Simulation summary

When the (11-20) surface plane of CaIrGaAl (R3m, #160) (12.8 Å film) is calculated with LDA (remark: doubtful: it includes the strain energy of another functional's geometry), the surface energy is 1.42 J/m².
We ran rVV10 on a 2D form of HfZrS₂Se₂ (P2₁/m, #11) (4 layers) and found that its electron affinity (EA) is 5.33 eV.
When the (11-20) surface plane of Cs₃RbNa₂As₂ (P3m1, #156) (5.4 Å film) is calculated with HSE06, the ionisation energy is 2.06 eV.
We ran PBE0 on Zn substituting for Al (Zn_Al) in rhombohedral LaAlO₃ (R-3c, #167) (1 in 14) and found that its cell spin magnetic moment is 1 μB and its max. atomic spin moment m_s is 0.103 μB.
When Pb substituting for Ga (Pb_Ga) (next to 1 As and 3 P) in Ga₆P₂As₃Sb (Pm, #6) (1 in 12) is calculated with PBEsol, the substitution energy is 1.61 eV.
When the (010) surface plane of CsPbAs (R3m, #160) (19.6 Å film) is calculated with LDA, the electron affinity (EA) is 2.64 eV.
We ran r2SCAN on the (11-20) surface plane of HfTiPd₄Al₂ (P-6m2, #187) (8.4 Å film) and found that its density of states within about 0.2 eV of the Fermi energy is 0.682 states/eV per atom.
We ran PET-OMAD-S (machine-learned potential) on Y₂PtTe (R3m, #160) and found that its elastic stiffness c44 is 43.25 GPa, its polycrystalline Poisson's ratio ν (Hill average) is 0.304, its v_L (polycrystal) is 3.754 km s⁻¹, its transverse elastic wave velocity in the polycrystal is 1.992 km s⁻¹ and its Debye temperature from elastic wave velocities is 223.2 K.
We ran PBEsol on the neutral O interstitial (Oᵢ) in FePt₄PdP (P4/mmm, #123) (28-atom cell) (remark: not the ground state) and found that its density of states within about 0.4 eV of the Fermi energy is 0.657 states/eV per atom, its spin polarization near the Fermi level is -40.14 %, its cell spin magnetic moment is 17.06 μB and its max. atomic spin moment m_s is 3.322 μB.
When Mn substituting for Zn (6-fold site) in Zn2Mo3O8 (P63mc) (1 in 4) is calculated with HSE06 (remark: doubtful: this method may have relaxed the cell to another structure than the given one), the calculated widest band gap in the vicinity of the Fermi level is 1.640 eV and the calculated highest occupied to lowest unoccupied eigenvalue gap is 1.640 eV. As measured, undoped Zn2Mo3O8 (P63mc) has a band gap of 1.9 eV.
When Ta substituting for Mo (Ta_Mo) (site 2 of 3) in WMo₂Pt (Amm2, #38) (1 in 16) is calculated with optB88-vdW, the density of states within about 0.4 eV of the Fermi energy is 0.856 states/eV per atom.
When the (100) surface plane of BaCaSb (P4/nmm, #129) (4.9 Å film) is calculated with PBEsol, the surface energy is 0.43 J/m².